DFT results

Calculations on an H atom (of a hydroxyl; nearest O at 1.015 and 1.53 Å; its O has Zn at 2.04 Å (which has 4 O), Zn at 2.14 Å (5 O), In at 2.21 Å (6 O)) at interstitial H (charge -1; as a hydroxyl; nearest metals Zn at 2.3 Å, Zn at 2.5 Å, Zn at 2.7 Å, In at 2.7 Å and In at 2.7 Å) in amorphous In-Zn oxide (In:Zn = 1:3) with LAK on r2SCAN geometries (remark: such values missed their lab check, which had only other elements; a learned potential made the glass; it may ionize in a larger cell; metals trap two of the electrons, and in HSE06 such forms are almost never as stable as charge +1) yield a C_Q(²H) of 0.156 MHz and an asymmetry parameter η of the electric field gradient tensor of 0.04. With r²SCAN, we obtain for an H atom (neighbours Ga at 1.55 Å (which has 3 O), Zn at 2.02 Å (4 O); nearest O at 2.69 and 2.70 Å) at interstitial H (charge -1; as H on metal; nearest metals Ga at 1.5 Å, Zn at 2.0 Å, Ga at 3.0 Å, Ga at 3.3 Å and Ga at 3.3 Å) in a-GaZnO (Ga:Zn = 5:1) (remark: such values missed their lab check, which had only other elements; a learned potential made the glass; usually not the lowest form at this charge; includes a lasting rearrangement of the glass) a C_Q(²H) of 0.078 MHz and an asymmetry parameter η of the electric field gradient tensor of 0.16. With HSE06 on r2SCAN geometries, we obtain for an H atom (neighbours In at 1.77 Å (which has 4 O); nearest O at 2.39 and 2.48 Å) at interstitial H (charge -1; as H on metal; nearest metals In at 1.8 Å, Zn at 2.4 Å, Zn at 2.5 Å, In at 2.8 Å and Zn at 3.0 Å) in amorphous 2:1:3 indium-gallium-zinc oxide (remark: such values missed their lab check, which had only other elements; a learned potential made the glass; usually not the lowest form at this charge) a C_Q(²H) of 0.051 MHz and an asymmetry parameter η of the electric field gradient tensor of 0.03. Calculations on an H atom (of a hydroxyl; nearest O at 0.982 and 2.87 Å; its O has Zn at 1.98 Å (which has 4 O), Zn at 2.01 Å (4 O), Zn at 2.07 Å (4 O); H at 1.53 Å) at two interstitial H from a split H2 (charge 0; as one H on metal and a hydroxyl; the metals nearest to either H are Zn at 1.7 Å, Zn at 1.7 Å, Zn at 2.3 Å, Zn at 2.4 Å and Zn at 2.6 Å) in a-InZnO (In:Zn = 1:5) with HSE06 on r2SCAN geometries (remark: such values missed their lab check, which had only other elements; a learned potential made the glass) yield a C_Q(²H) of 0.250 MHz and an asymmetry parameter η of the electric field gradient tensor of 0.06. With LAK on r2SCAN geometries, we obtain for an H atom (of a hydroxyl; nearest O at 0.989 and 1.79 Å; its O has In at 2.14 Å (which has 6 O), In at 2.25 Å (6 O), In at 2.30 Å (6 O)) at interstitial H (charge +1; as a hydroxyl; nearest metals In at 2.4 Å, In at 2.6 Å, In at 2.7 Å, In at 2.8 Å and In at 3.1 Å) in amorphous 10:1:1 indium-gallium-zinc oxide (remark: such values missed their lab check, which had only other elements; a learned potential made the glass) a C_Q(²H) of 0.223 MHz and an asymmetry parameter η of the electric field gradient tensor of 0.06. Calculations on an H atom (neighbours Ga at 1.72 Å (which has 4 O), Ga at 1.73 Å (3 O); nearest O at 2.73 and 2.81 Å) at an O vacancy holding one H (charge -1; as H on metal; the missing O was bonded to 2 Ga and 1 Zn; nearest metals Ga at 1.8 Å, Ga at 1.9 Å, Ga at 3.1 Å, Ga at 3.1 Å and Zn at 3.3 Å) in amorphous Ga-Zn oxide (Ga:Zn = 2:1) with LAK on r2SCAN geometries (remark: such values missed their lab check, which had only other elements; a learned potential made the glass; metals trap two of the electrons) yield a C_Q(²H) of 0.075 MHz and an asymmetry parameter η of the electric field gradient tensor of 0.19. With LAK on r2SCAN geometries, we obtain for an H atom (neighbours Zn at 1.66 Å (which has 4 O), In at 2.07 Å (5 O); nearest O at 2.56 and 2.56 Å) at an O vacancy holding one H (charge -1; as H on metal; the missing O was bonded to 3 In and 1 Zn; nearest metals In at 1.6 Å, In at 2.0 Å, Zn at 2.1 Å, In at 2.7 Å and In at 3.4 Å) in amorphous 5:1:3 indium-gallium-zinc oxide (remark: such values missed their lab check, which had only other elements; a learned potential made the glass; it may ionize in a larger cell; metals trap two of the electrons, and in HSE06 such forms are almost never as stable as charge +1) a C_Q(²H) of 0.060 MHz and an asymmetry parameter η of the electric field gradient tensor of 0.13. Calculations on an H atom (of a hydroxyl; nearest O at 0.971 and 2.50 Å; its O has Zn at 1.99 Å (which has 4 O), Zn at 2.01 Å (4 O), Zn at 2.04 Å (4 O)) at interstitial H (charge +1; as a hydroxyl; nearest metals Zn at 2.5 Å, Zn at 2.5 Å, Zn at 2.6 Å, Ga at 3.1 Å and In at 3.6 Å) in amorphous In-Ga-Zn oxide (In:Ga:Zn = 1:3:6) with HSE06 on r2SCAN geometries (remark: such values missed their lab check, which had only other elements; a learned potential made the glass; includes a lasting rearrangement of the glass) yield a C_Q(²H) of 0.284 MHz and an asymmetry parameter η of the electric field gradient tensor of 0.03. Calculations on an H atom (neighbours Zn at 1.65 Å (which has 3 O), Zn at 1.66 Å (3 O); nearest O at 2.94 and 2.99 Å) at an O vacancy holding one H (charge +1; as H on metal; the missing O was bonded to 1 In and 2 Zn; nearest metals Zn at 1.7 Å, Zn at 1.7 Å, Zn at 2.8 Å, In at 3.0 Å and In at 3.3 Å) in amorphous In-Ga-Zn oxide (In:Ga:Zn = 1:1:4) with r²SCAN (remark: such values missed their lab check, which had only other elements; a learned potential made the glass; includes a lasting rearrangement of the glass) yield a C_Q(²H) of -0.046 MHz and an asymmetry parameter η of the electric field gradient tensor of 0.88. Calculations on an H atom (neighbours In at 1.75 Å (which has 4 O); nearest O at 2.56 and 2.69 Å) at an O vacancy with one H 2.8 Å away (charge -1; as H on metal; the missing O was bonded to 4 In; the metals nearest to the vacant site are In at 1.8 Å, In at 2.1 Å, In at 2.1 Å, In at 2.6 Å and In at 3.7 Å) in non-crystalline In₂O₃ with r²SCAN (remark: such values missed their lab check, which had only other elements; a learned potential made the glass; it may ionize in a larger cell; metals trap two of the electrons, and in HSE06 such forms are almost never as stable as charge +1) yield a C_Q(²H) of 0.054 MHz and an asymmetry parameter η of the electric field gradient tensor of 0.10. With HSE06 on r2SCAN geometries, we obtain for an H atom (of a hydroxyl; nearest O at 0.981 and 1.97 Å; its O has Ga at 1.93 Å (which has 4 O), Zn at 1.95 Å (4 O)) at an O vacancy holding two H (charge +2; as one H on metal and a hydroxyl; the missing O was bonded to 2 Ga and 1 Zn; nearest metals Ga at 1.9 Å, Ga at 2.2 Å, Zn at 2.6 Å, Ga at 3.0 Å and Ga at 3.6 Å) in amorphous 1:4:1 indium-gallium-zinc oxide (remark: such values missed their lab check, which had only other elements; a learned potential made the glass) a C_Q(²H) of 0.249 MHz and an asymmetry parameter η of the electric field gradient tensor of 0.06. Calculations on an H atom (of a hydroxyl; nearest O at 0.973 and 2.21 Å; its O has Zn at 2.10 Å (which has 4 O), In at 2.25 Å (5 O), In at 2.28 Å (6 O)) at interstitial H (charge -1; as a hydroxyl; nearest metals Zn at 2.3 Å, In at 2.6 Å, In at 2.6 Å, Zn at 2.9 Å and In at 3.0 Å) in amorphous 4:1:1 indium-gallium-zinc oxide with HSE06 on r2SCAN geometries (remark: such values missed their lab check, which had only other elements; a learned potential made the glass; it may ionize in a larger cell; metals trap two of the electrons, and in HSE06 such forms are almost never as stable as charge +1) yield a C_Q(²H) of 0.287 MHz and an asymmetry parameter η of the electric field gradient tensor of 0.02. With r²SCAN, we obtain for an H atom (neighbours Zn at 1.67 Å (which has 4 O), Zn at 1.96 Å (4 O), In at 1.96 Å (6 O); nearest O at 2.34 and 2.43 Å) at interstitial H (charge -1; as H on metal; nearest metals Zn at 1.7 Å, Zn at 2.0 Å, In at 2.0 Å, In at 2.8 Å and Zn at 3.3 Å) in a-InZnO (In:Zn = 1:2) (remark: such values missed their lab check, which had only other elements; a learned potential made the glass; it may ionize in a larger cell; usually not the lowest form at this charge) a C_Q(²H) of 0.045 MHz and an asymmetry parameter η of the electric field gradient tensor of 0.78. With r²SCAN, we obtain for an H atom (neighbours Zn at 1.67 Å (which has 2 O), Ga at 1.79 Å (4 O); nearest O at 2.55 and 2.56 Å) at an O vacancy with one H 2.5 Å away (charge -1; as H on metal; the missing O was bonded to 1 Ga and 3 Zn; the metals nearest to the vacant site are Ga at 1.6 Å, Zn at 1.6 Å, Zn at 1.7 Å, Zn at 2.5 Å and Ga at 3.2 Å) in a-GaZnO (Ga:Zn = 1:5) (remark: such values missed their lab check, which had only other elements; a learned potential made the glass; metals trap two of the electrons, and in HSE06 such forms are almost never as stable as charge +1) a C_Q(²H) of 0.069 MHz and an asymmetry parameter η of the electric field gradient tensor of 0.24. Calculations on an H atom (of a hydroxyl; nearest O at 0.972 and 2.34 Å; its O has Ga at 1.93 Å (which has 5 O), Zn at 1.98 Å (4 O), Zn at 2.31 Å (5 O)) at interstitial H (charge -1; as a hydroxyl; nearest metals Zn at 2.4 Å, Ga at 2.4 Å, Zn at 2.4 Å, Zn at 2.6 Å and Ga at 3.2 Å) in a-GaZnO (Ga:Zn = 1:1) with LAK on r2SCAN geometries (remark: such values missed their lab check, which had only other elements; a learned potential made the glass; metals trap two of the electrons; includes a lasting rearrangement of the glass) yield a C_Q(²H) of 0.277 MHz and an asymmetry parameter η of the electric field gradient tensor of 0.05. With HSE06 on r2SCAN geometries, we obtain for an H atom (of a hydroxyl; nearest O at 0.995 and 1.54 Å; its O has Ga at 1.91 Å (which has 4 O), In at 2.23 Å (6 O)) at interstitial H (charge -1; as a hydroxyl; nearest metals Ga at 2.3 Å, In at 2.7 Å, In at 2.8 Å, In at 2.9 Å and In at 3.1 Å) in a-InGaO (In:Ga = 3:1) (remark: such values missed their lab check, which had only other elements; a learned potential made the glass; metals trap two of the electrons, and in HSE06 such forms are almost never as stable as charge +1; includes a lasting rearrangement of the glass) a C_Q(²H) of 0.200 MHz and an asymmetry parameter η of the electric field gradient tensor of 0.03. With LAK on r2SCAN geometries, we obtain for an H atom (neighbours Zn at 1.83 Å (which has 4 O), In at 1.95 Å (5 O), In at 2.00 Å (5 O); nearest O at 2.36 and 2.37 Å) at an O vacancy with one H 4.6 Å away (charge -1; as H on metal; the missing O was bonded to 3 In and 1 Zn; the metals nearest to the vacant site are In at 1.7 Å, In at 2.3 Å, In at 2.5 Å, In at 2.5 Å and Zn at 3.5 Å) in a-InZnO (In:Zn = 1:1) (remark: such values missed their lab check, which had only other elements; a learned potential made the glass; it may ionize in a larger cell; metals trap two of the electrons, and in HSE06 such forms are almost never as stable as charge +1) a C_Q(²H) of -0.041 MHz and an asymmetry parameter η of the electric field gradient tensor of 0.66. Calculations on an H atom (neighbours Zn at 1.66 Å (which has 3 O), Zn at 1.70 Å (3 O); nearest O at 2.61 and 2.67 Å) at an O vacancy holding one H (charge -1; as H on metal; the missing O was bonded to 4 Zn; nearest metals Zn at 1.7 Å, Zn at 2.0 Å, Zn at 2.3 Å, Zn at 2.7 Å and Zn at 3.3 Å) in amorphous Ga-Zn oxide (Ga:Zn = 1:2) with LAK on r2SCAN geometries (remark: such values missed their lab check, which had only other elements; a learned potential made the glass; it may ionize in a larger cell; metals trap two of the electrons, and in HSE06 such forms are almost never as stable as charge +1; includes a lasting rearrangement of the glass) yield a C_Q(²H) of 0.069 MHz and an asymmetry parameter η of the electric field gradient tensor of 0.29. With HSE06 on r2SCAN geometries, we obtain for an H atom (neighbours Ga at 1.53 Å (which has 3 O); nearest O at 2.37 and 2.40 Å) at interstitial H (charge -1; as H on metal; nearest metals Ga at 1.5 Å, Ga at 2.7 Å, Ga at 2.8 Å, Ga at 2.9 Å and Ga at 3.1 Å) in a-InGaO (In:Ga = 1:5) (remark: such values missed their lab check, which had only other elements; a learned potential made the glass; usually not the lowest form at this charge) a C_Q(²H) of 0.082 MHz and an asymmetry parameter η of the electric field gradient tensor of 0.05. Calculations on an H atom (neighbours In at 1.98 Å (which has 5 O), In at 2.13 Å (4 O), In at 2.40 Å (4 O); nearest O at 2.59 and 2.71 Å) at an O vacancy holding one H (charge +1; as H on metal; the missing O was bonded to 3 In; nearest metals In at 2.0 Å, In at 2.1 Å, In at 2.4 Å, Ga at 3.1 Å and Zn at 3.3 Å) in amorphous 2:3:1 indium-gallium-zinc oxide with HSE06 on r2SCAN geometries (remark: such values missed their lab check, which had only other elements; a learned potential made the glass) yield a C_Q(²H) of -0.026 MHz and an asymmetry parameter η of the electric field gradient tensor of 0.38. With HSE06 on r2SCAN geometries, we obtain for an H atom (neighbours In at 1.78 Å (which has 5 O), In at 2.27 Å (5 O); nearest O at 2.46 and 2.52 Å) at interstitial H (charge -1; as H on metal; nearest metals In at 1.8 Å, In at 2.3 Å, In at 2.5 Å, In at 3.1 Å and In at 3.1 Å) in a-InZnO (In:Zn = 5:1) (remark: such values missed their lab check, which had only other elements; a learned potential made the glass; usually not the lowest form at this charge; includes a lasting rearrangement of the glass) a C_Q(²H) of 0.053 MHz and an asymmetry parameter η of the electric field gradient tensor of 0.32. Calculations on an H atom (neighbours Ga at 1.55 Å (which has 4 O); nearest O at 2.74 and 2.83 Å) at an O vacancy holding one H (charge +1; as H on metal; the missing O was bonded to 2 In and 1 Ga; nearest metals Ga at 1.9 Å, In at 2.7 Å, Ga at 3.0 Å, Ga at 3.2 Å and In at 3.2 Å) in amorphous In-Ga oxide (In:Ga = 1:2) with r²SCAN (remark: such values missed their lab check, which had only other elements; a learned potential made the glass) yield a C_Q(²H) of 0.077 MHz and an asymmetry parameter η of the electric field gradient tensor of 0.02. With r²SCAN, we obtain for an H atom (neighbours In at 1.88 Å (which has 5 O), In at 1.95 Å (4 O); nearest O at 2.84 and 2.85 Å) at an O vacancy holding one H (charge +1; as H on metal; the missing O was bonded to 2 In and 1 Ga; nearest metals In at 1.9 Å, In at 2.1 Å, Ga at 2.8 Å, Zn at 3.3 Å and Ga at 3.4 Å) in amorphous 1:3:2 indium-gallium-zinc oxide (remark: such values missed their lab check, which had only other elements; a learned potential made the glass) a C_Q(²H) of 0.064 MHz and an asymmetry parameter η of the electric field gradient tensor of 0.15. With HSE06 on r2SCAN geometries, we obtain for an H atom (neighbours Ga at 1.64 Å (which has 3 O), In at 2.35 Å (4 O); nearest O at 2.76 and 2.80 Å) at an O vacancy holding one H (charge +1; as H on metal; the missing O was bonded to 2 In and 1 Ga; nearest metals Ga at 1.9 Å, In at 2.3 Å, In at 2.3 Å, Zn at 3.0 Å and In at 3.7 Å) in amorphous 1:2:1 indium-gallium-zinc oxide (remark: such values missed their lab check, which had only other elements; a learned potential made the glass) a C_Q(²H) of 0.061 MHz and an asymmetry parameter η of the electric field gradient tensor of 0.30.